Simulation summary

rev-vdW-DF2 gives the elementary step Mo(PF2)2(PF3)* + * → Mo(PF2)(PF3)* + PF2* on Mo(110) (remark: this method puts whole depositions too far uphill; a ligand is bound by another atom than usual) a reaction energy (each species adsorbed separately) of -0.04 eV. B3LYP-D4/C-PCM with no outer waters predicts that [Ru(H2O)6]²⁺(aq) (octahedral, singlet) has a highest harmonic wavenumber of 3801 cm-1. ωB97M-V/SMD//B3LYP-D4 with no outer waters and a literature proton hydration energy predicts that the reaction [As(OH)3](aq) ⇌ [AsO(OH)2]⁻(aq) + H⁺(aq) (remark: this method missed its lab check; the method's mean absolute error on like measurements is 4.1 log units) has a pKa at 25 °C of 13.3 and a standard Gibbs energy of reaction at 25 °C of 75.8 kJ/mol. r²SCAN+rVV10 with HSE06 band edges predicts that a Ti(W) center in 2H-S2W (with the pure elements as reservoirs) (remark: not checked against measurements) has a formation energy with Fermi level in mid gap of -1.31 eV and a most stable charge with Fermi level in mid gap of -1 e. DD-PBE0 on HSE06 geometries gives a Se(O) center in alpha-quartz O2Si in No. 154 (charge +1, spin 1/2, about C1 symmetry, nucleus: Se with 2 Si at 2.28 to 2.30 Å, part of the defect and with the most spin) a net spin on the atom (in its Voronoi cell) of 0.847 electrons. HSE06 predicts that Si(La)–F(O) in A-La2O3 (in its lowest form at each charge) (remark: not checked against measurements) has a lowest principal value of the elastic dipole (positive if it expands the crystal) (charge +2, Fermi level at the valence band top) of -10.1 eV, a middle principal value of the elastic dipole (positive if it expands the crystal) (charge +2, Fermi level at the valence band top) of -7.0 eV and a highest principal value of the elastic dipole (positive if it expands the crystal) (charge +2, Fermi level at the valence band top) of 6.1 eV. LDA predicts that tetragonal Hf0.5Zr0.5O2 in P42/nmc with non-compensating O vacancies at 3.12% of the O sites (clamped to the polar phase's (111) plane at 0% biaxial strain, in its own lowest orientation, one quasi-random Hf16Zr16O62 cell) (remark: not checked against measurements) has a computed band gap (counting any defect levels) of 0.92 eV. rev-vdW-DF2 predicts that Si-terminated tetragonal WSi2(112) with one W atom 1.2 Å below the surface replaced by Ti has a height of Ti above the clean surface's top atoms of -1.08 Å, a displacement of Ti from the lattice site of 0.13 Å, a distance from Ti to the nearest Si of 2.53 Å, a Bader charge of Ti of 1.09 e and a largest displacement of a host atom of 0.21 Å. r²SCAN gives a Ga atom (bonded to 5 O; 3.12 Å from the defect) at an O vacancy holding two H (charge +2; as one H on metal and a hydroxyl; the missing O was bonded to 2 Ga and 1 Zn; nearest metals Ga at 2.0 Å, Zn at 2.1 Å, Ga at 2.5 Å, Ga at 3.1 Å and In at 3.4 Å) in amorphous InGaZnO4 (remark: not checked against measurements; a learned potential made the glass; without the cell's charged background, about 0.2 eV higher per unit of positive charge; with the core hole its sign may differ) an initial-state Ga 1s binding-energy shift (relative to its element's mean in the defect-free film) of 0.08 eV and an initial-state Ga 1s binding-energy shift (relative to the same atom without the defect) of 0.06 eV. r²SCAN + a wind-force scattering model gives the impurity-diffusion jump of one gallium atom into a neighboring tantalum vacancy in cubic Ta in No. 229 (2.86 Å jump with fractional vector 0.5, 0.5, 0.5) (remark: this method missed its lab check; its sign is often wrong in transition metals) an electron-wind coefficient K, the wind's effective charge times the resistivity (negative if pushed along the electron flow) (current along the jump) of 82 μΩ cm. rev-vdW-DF2 predicts that NH2 adsorbed on Ru(0001) precovered with 1.9 acac per nm² (1.59 nm² cell, acac: acetylacetonate) has a net Bader charge on the adsorbate of -0.30 e, a work function change on adsorption of -0.07 eV and a highest harmonic wavenumber of the adsorbate of 3414 cm-1. ωB97M-V//r²SCAN+rVV10 predicts that (1-ethyl-1,4-cyclohexadiene)(ethylbenzene)ruthenium adsorbed on amorphous Si3N4 with 4.3 NH2 and 4.3 NH per 100 Å² of surface (1.16 nm² cell) (remark: not checked against measurements; crowded by its periodic images; one patch of a glass that a learned potential made; the slab has a lower form) has a molecular adsorption energy (negative if bound) of -1.13 eV.